Calculated properties

Compound	Symmetry	System	Functional	Workfunction [eV]
BaY2O2	I4/mmm, No. 139	(101)-oriented surface, 7.7 Å thin film	rev-vdW-DF2	2.79
ScNi5Al4	P4/mmm, No. 123	(110)-oriented surface, 6.1 Å thin film	r2SCAN	4.41
Co8N	Fm-3m, No. 225	(111)-oriented surface, 16.4 Å thin film	r2SCAN	5.17
In3Sb2	P-3m1, No. 164	(10-10)-oriented surface, 17.0 Å thin film	LDA	4.35